First-principles data

Task: estimate the LAK result for TiSiO4 (F-43m) (+0.75% biaxial strain in the (001) plane).
Answer: theoretical Eg 4.6 eV